Computed values

Compound  Symmetry  Case  Theory  Remark  Result  measured
Ta₂Nb₂Ru  I4/mmm  -  r²SCAN+rVV10  -  volume 17 Å³ per atom  -
purple plague (AuAl₂)  -  (111) biaxial strain, ε = -1.5%  optB86b-vdW  -  computed VBM–CBM gap 0.0 eV  unstrained AuAl2 (Fm-3m): band gap = 0 eV (a metal, no gap)
Ag2InGaSeTe3  P1  at 6 GPa  HSE06  without LO-TO splitting  top zone-centre optical mode 262 1/cm  -
Zr₂PtS₆  P-3m1  uniaxial ε_[1-100] = +3%, ε_⊥ = 0  HSE06+D3  -  wavenumber of the lowest-lying optical phonon at the Brillouin zone centre (negative if imaginary) 18.88 1/cm  -
VMnAl  I4mm  -  LAK  -  density of states within about 0.2 eV of the Fermi energy 0.887 states/eV per atom; Fermi velocity averaged over the Fermi surface 2.589 10⁵ m/s  -
Fe₆Co₄MnNi  C2/m  -  PBEsol  -  crystallographic density D_x 8.592 g/cm³; nearest-neighbor distance averaged over all atoms 2.423 angstrom; lattice parameter a 7.919 angstrom; unit-cell parameter b 5.615 angstrom; c 6.273 angstrom; β (conventional cell) 108.5 °  -
Zr3Si3N8  R-3m  -  r²SCAN+rVV10  -  volume 11 Å³ per atom  -
LaTeO3F  P-1  -0.5% uniaxial strain along [100]  PBEsol  -  wavenumber of the lowest-lying optical phonon at the Brillouin zone centre (negative if imaginary) 36.35 1/cm; mean electronic dielectric constant ε_∞ 3.348; directionally averaged long-wavelength refractive index 1.830  -
HfNbZn₆  P4/mmm  -  PBEsol  -  elastic stiffness constant C33 177.9 GPa; elastic stiffness constant C44 88.58 GPa; ν_H 0.287; polycrystalline longitudinal sound velocity 4.798 km/s; transverse elastic wave velocity in the polycrystal 2.622 km/s; Debye characteristic temperature from elastic data 352.1 K  -
L12 Pt₃Mg  -  -  MS-B86bl  -  density of states within about 0.2 eV of the Fermi energy 0.792 states/eV per atom; Fermi velocity averaged over the Fermi surface 4.810 10⁵ m/s  -
MgZnTe₂  I-42d  -  HSEsol+SOC  -  wavenumber of the lowest-lying optical phonon at the Brillouin zone centre (negative if imaginary) 55.30 1/cm  -
Hg2GeO4  Fddd  -  r²SCAN+D3(BJ)  -  computed minimum vertical band gap 1.536 eV  -